Simulation summary

[r2SCAN+rVV10] Co3NiO8 (No. 166), 2D sheet, 1L: ΔEf = -0.95 eV/atom